Computed values

With PBEsol, we obtain for hexagonal La2O2S (P-3m1) a lowest optical phonon at the zone centre (negative if imaginary) of 105.8 cm⁻¹.
Calculations on GaAlBi2 (P-4m2) with MACE-MPA-0 (machine-learned potential) yield a lowest optical phonon at the zone centre (negative if imaginary) of 51.96 cm⁻¹.
Calculations on V2O5 (Cmmm) (on the lattice of Ta2O5) with PBE yield a lowest optical phonon at the zone centre (negative if imaginary) of -660.3 cm⁻¹.
Calculations on ScAlN<sub>2</sub> (P4/mmm, tetragonal) (-2% uniaxial strain along [100]) with PET-OMat-S (machine-learned potential) yield a lowest optical phonon at the zone centre (negative if imaginary) of 70.22 cm⁻¹.
Calculations on Hg<sub>6</sub>S<sub>5</sub>Se (P3m1, trigonal) with PBEsol yield a lowest optical phonon at the zone centre (negative if imaginary) of 17.08 cm⁻¹.
Calculations on orthorhombic ordered InTe0.25Se0.25S0.5 (#42) with SevenNet-0 (machine-learned potential) yield a lowest optical phonon at the zone centre (negative if imaginary) of -26.92 cm⁻¹.
Calculations on LiGaO2 (P4/mmm) (-0.8% uniaxial strain along [001]) with LDA yield a lowest optical phonon at the zone centre (negative if imaginary) of 128.9 cm⁻¹.
Calculations on cubic CsPbF3 (Pm-3m) (+0.75% biaxial strain in the (001) plane) with PBE (remark: doubtful) yield a lowest optical phonon at the zone centre (negative if imaginary) of -27.37 cm⁻¹.
Calculations on B2 RuAl (+2.4% biaxial strain in the (001) plane) with LDA yield a lowest optical phonon at the zone centre (negative if imaginary) of 303.1 cm⁻¹.
With PET-OMat-S (machine-learned potential), we obtain for ZrTi<sub>2</sub>Mo<sub>2</sub>N<sub>5</sub> (C2/m, monoclinic) a lowest optical phonon at the zone centre (negative if imaginary) of -95.93 cm⁻¹.
Calculations on Sc<sub>2</sub>AlN<sub>3</sub> (Immm, orthorhombic) (+4.5% shear strain between [001] and [100]) with PBEsol yield a lowest optical phonon at the zone centre (negative if imaginary) of 115.9 cm⁻¹.
With PBE, we obtain for GaAlN<sub>2</sub> (R3m, rhombohedral) (+1% biaxial strain in the (0001) plane) a lowest optical phonon at the zone centre (negative if imaginary) of 178.2 cm⁻¹.